First-principles data

When atomic N adsorbed on bare α-MoO$_{3}$(010) (coverage 0.77 per nm², reacted: NO (with O from the surface, on Mo)) is calculated with rev-vdW-DF2//r2SCAN+rVV10 (remark: not checked against measurements; other products may be lower), the reactive chemisorption energy, gas-phase reference (negative = exothermic) is -3.20 eV.

We ran RPBE-D3//r2SCAN+rVV10 on SiH$_{4}$ adsorbed on the clean m-HfO$_{2}$(-111) surface (coverage 0.76 per nm², reacted: split into SiH3 (on O) and H (on Hf), 1 Si-H bond opened) (remark: not checked against measurements; other products may be lower) and found that its reactive chemisorption energy, gas-phase reference (negative = exothermic) is -0.53 eV.